Simulation summary

| crystal | symmetry | method | remark | energy of mixing from PtSi2 and PdSi2 in the Pnnm structure [meV/atom] |
|---|---|---|---|---|
| PdPtSi$_{4}$ | Fdd2 | LAK | doubtful: it includes the strain energy of another functional's geometry | -1.188 |
| Pd$_{3}$PtSi$_{8}$ | C2/m | DFT-HSE06 | - | 1.488 |